Simulation summary

1. BaCo5MgP2 (space group P4/mmm): GGA-PBEsol (remark: doubtful) density of states within about 0.2 eV of the Fermi level 1.120 states/eV per atom
2. Ag2AuIn4 (space group C2/m): PET-OMAD-S (machine-learned potential) lowest optical phonon at the zone centre (negative if imaginary) 47.22 cm⁻¹
3. Co3Cu2Nb4Ni3 (space group Pm): PET-OMat-S (machine-learned potential) bulk modulus 187 GPa
4. LaPtSiSn (space group Cmcm): PET-OMat-S (machine-learned potential) volume 22.7 Å³/atom
5. AgGaO8Se2 (space group C2/m), +2.4% axial strain in the [001] direction: GGA-PBEsol volume 13.7 Å³/atom
6. Cd3MgSSe3 (space group P3m1), (0001) biaxial strain, ε = -1.5%: r²SCAN+rVV10 volume 26.6 Å³/atom
7. rock-salt InP (space group Fm-3m), +2.4% uniaxial strain along [110], other dimensions held: DFT-LDA density of states within about 0.2 eV of the Fermi level 0.556 states/eV per atom, mean Fermi velocity 7.449 10⁵ m/s, energy relative to the unstrained cell 4.748 meV/atom, uniaxial stress, positive in tension 2.965 GPa
8. Cd4Se5TeZn2 (space group P3m1): r2SCAN meta-GGA volume 27.8 Å³/atom